DFT results

r2SCAN predicts that Au₁₂Pb₃Sb [Fmm2] has a ρ of 15.36 g cm⁻³, a mean nearest-neighbour distance of 2.856 Å, a cell parameter a of 9.111 Å, a lattice constant b of 11.49 Å, a lattice constant c of 12.83 Å and a ⟨d⟩ from the Pb site to its 12 NNs of 3.252 Å.

r2SCAN gives LaP [Pm-3m] a ρ of 5.816 g cm⁻³, a mean nearest-neighbour distance of 3.158 Å, a cell parameter a of 3.647 Å and a ⟨d⟩ from the P site to its 8 NNs of 3.158 Å. Experimentally, LaP (Fm-3m) has a density of 5.22 g/cm³.

HSE06+D3 gives C10H6Te2 [P-1] a ρ of 2.673 g cm⁻³, a mean nearest-neighbour distance of 1.260 Å, a cell parameter a of 5.797 Å, a lattice constant b of 8.151 Å, a lattice constant c of 10.38 Å and a ⟨d⟩ from the Te site to its 2 NNs of 2.073 Å.

HSE06 predicts that Cs₄Cu₂PBi [Amm2] has a ρ of 4.875 g cm⁻³, a mean nearest-neighbour distance of 2.987 Å, a cell parameter a of 6.762 Å, a lattice constant b of 11.59 Å, a lattice constant c of 7.813 Å and a first-shell ⟨d⟩ at the Cu site of 2.215 Å.

r2SCAN predicts that Cu2GeS3 [Cm] (Cm order) has a ρ of 4.426 g cm⁻³, a mean nearest-neighbour distance of 2.240 Å, a cell parameter a of 6.534 Å, a lattice constant b of 11.23 Å, a lattice constant c of 6.433 Å and an angle β between the conventional lattice vectors a and c of 109.8 deg. In the lab, Cu2GeS3 (tetragonal) shows a density of 4.46 g/cm³ (experimental, not X-ray).

r2SCAN predicts that Cu10AlPt [P-62m] has a ρ of 9.828 g cm⁻³, a mean nearest-neighbour distance of 2.557 Å, a cell parameter a of 4.450 Å, a lattice constant c of 8.449 Å and a ⟨d⟩ from the Pt site to its 12 NNs of 2.591 Å.

PBEsol predicts that Sc₃Ir₄Zn [R3̄m] has a ρ of 13.01 g cm⁻³, a mean nearest-neighbour distance of 2.670 Å, a cell parameter a of 4.443 Å and a first-shell ⟨d⟩ at the Ir site of 2.834 Å.

r2SCAN predicts that V2MoSi2 [P4/mbm] has a ρ of 6.294 g cm⁻³, a mean nearest-neighbour distance of 2.432 Å, a cell parameter a of 6.436 Å, a lattice constant c of 3.236 Å and a ⟨d⟩ from the V site to its 6 NNs of 2.497 Å.

r2SCAN gives Ag₂HgGeSe₂Te₂ [C2] a ρ of 6.365 g cm⁻³ and a mean nearest-neighbour distance of 2.566 Å.

r2SCAN+rVV10 gives In₂TiTe₃ [P2₁/m] a ρ of 6.296 g cm⁻³, a mean nearest-neighbour distance of 2.912 Å, a cell parameter a of 7.940 Å, a lattice constant b of 4.075 Å, a lattice constant c of 10.80 Å and an angle β between the conventional lattice vectors a and c of 94.64 deg.

r2SCAN gives Pt₅Cd [Cmmm] a ρ of 18.99 g cm⁻³, a mean nearest-neighbour distance of 2.784 Å, a cell parameter a of 4.015 Å, a lattice constant c of 3.936 Å and a ⟨d⟩ from the Cd site to its 12 NNs of 2.829 Å.

PBEsol predicts that Li₅CoSeO₂ [P4/mmm] has a ρ of 2.907 g cm⁻³, a mean nearest-neighbour distance of 1.981 Å, a cell parameter a of 3.960 Å, a lattice constant c of 7.451 Å and a ⟨d⟩ from the Li site to its 2 NNs of 1.989 Å.

HSE06 gives Zn₃HgSe₄ [Fmm2] (Aem2-ordered) a ρ of 6.021 g cm⁻³, a mean nearest-neighbour distance of 2.493 Å, a cell parameter a of 8.228 Å, a lattice constant b of 8.232 Å and a lattice constant c of 11.61 Å.

r2SCAN predicts that SrMoSe₃ [Pm3̄m] has a ρ of 5.572 g cm⁻³, a mean nearest-neighbour distance of 2.709 Å, a cell parameter a of 5.004 Å and a ⟨d⟩ from the Se site to its 2 NNs of 2.502 Å.

HSE06+D3 gives Bi₄SeSTe₄ [Pm] a ρ of 7.445 g cm⁻³, a mean nearest-neighbour distance of 2.920 Å, a cell parameter a of 7.392 Å, a lattice constant b of 4.277 Å, a lattice constant c of 10.52 Å and an angle β between the conventional lattice vectors a and c of 102.1 deg.

r2SCAN gives Cr₃Sn [Pm3̄n] a ρ of 8.497 g cm⁻³, a mean nearest-neighbour distance of 2.447 Å, a cell parameter a of 4.753 Å and a ⟨d⟩ from the Cr site to its 14 NNs of 2.762 Å.

r2SCAN predicts that Tl4CdHgSi2S8 [P-42m] has a ρ of 6.014 g cm⁻³, a mean nearest-neighbour distance of 2.476 Å, a cell parameter a of 7.811 Å, a lattice constant c of 6.531 Å and a ⟨d⟩ from the S site to its 2 NNs of 2.373 Å.

r2SCAN gives SrSbAsO6 [P-31c] a ρ of 5.188 g cm⁻³, a mean nearest-neighbour distance of 1.942 Å, a cell parameter a of 5.093 Å and a lattice constant c of 10.84 Å.

r2SCAN predicts that WMoCo6 [P-6m2] has a ρ of 11.57 g cm⁻³, a mean nearest-neighbour distance of 2.482 Å, a cell parameter a of 5.052 Å, a lattice constant c of 4.114 Å and a ⟨d⟩ from the W site to its 12 NNs of 2.534 Å.

r2SCAN gives CdSnS₂ [Pmmm] a ρ of 5.458 g cm⁻³, a mean nearest-neighbour distance of 2.768 Å, a cell parameter a of 3.961 Å, a lattice constant b of 5.705 Å, a lattice constant c of 11.93 Å and a ⟨d⟩ from the Cd site to its 6 NNs of 2.773 Å.

PBEsol gives GdAlH6 [R-3m] a ρ of 4.729 g cm⁻³, a mean nearest-neighbour distance of 1.794 Å, a cell parameter a of 6.212 Å, a lattice constant c of 5.996 Å and a ⟨d⟩ from the Gd site to its 12 NNs of 2.285 Å.

r2SCAN gives YAl3O6 [R-3] a ρ of 4.217 g cm⁻³, a mean nearest-neighbour distance of 1.904 Å, a cell parameter a of 5.146 Å, a lattice constant c of 13.69 Å and a ⟨d⟩ from the Al site to its 6 NNs of 1.947 Å.

PBEsol gives CoNi₇ [I4/mmm] a ρ of 9.402 g cm⁻³, a mean nearest-neighbour distance of 2.441 Å, a cell parameter a of 3.462 Å, a lattice constant c of 13.84 Å and a ⟨d⟩ from the Ni site to its 12 NNs of 2.449 Å.

PBEsol gives Pt2Ni [Cmcm] a ρ of 18.20 g cm⁻³, a mean nearest-neighbour distance of 2.628 Å, a cell parameter a of 3.733 Å, a lattice constant b of 11.44 Å, a lattice constant c of 3.837 Å and a ⟨d⟩ from the Pt site to its 12 NNs of 2.688 Å.